Simulation summary

An N atom (bonded to 3 Si at 1.75 to 1.95 Å; 2.4 Å from the defect's centre; 3.6 Å into the amorphous Si3N4 from the interface at the N face (000-1) of GaN) at interstitial H (charge +1; 1.9 Å into the amorphous Si3N4 from the interface at the N face (000-1) of GaN) in a stack of Si3N4/GaN (polar faces) was studied in HSE06 ΔSCF (remark: atoms' shifts narrowly missed their lab check; one small model of the interface), where its N 1s chemical shift relative to the same atom in the absence of the defect equals 0.87 eV.